With DD-PBE0 on HSE06 geometries, we obtain for the magnesium–silicon complex (Mg_Ga–Si_Ga) in monoclinic gallium oxide (charge +1, spin 1/2, on the Ga site with 4 O at a mean 1.84 Å and the Ga site with 6 O at a mean 2.00 Å, about C1 symmetry, nucleus: Ga with 4 O at 1.82 to 1.86 Å, 3.27 Å from the atom with the most spin) (remark: the isotropic part lacks core polarization) a ⁶⁹Ga isotropic hyperfine coupling of -4.26 MHz and a ⁶⁹Ga anisotropic hyperfine parameter b (A∥ = a + 2b) of 0.40 MHz.
Calculations on the aluminum–magnesium complex (Al_Ga–Mg_Ga) in gallium nitride (charge 0, spin 1/2, about C1 symmetry, nucleus: Ga with 4 N at 1.91 to 1.96 Å, 1.91 Å from the atom with the most spin, the higher in isotropic coupling's size of 2 such) with DD-PBE0 on HSE06 geometries (remark: may not be the lowest state of this charge; not fully relaxed; the cell is far too small for this state; the isotropic part lacks core polarization) yield a ⁶⁹Ga isotropic hyperfine coupling of -30.5 MHz and a ⁶⁹Ga anisotropic hyperfine parameter b (A∥ = a + 2b) of 0.64 MHz.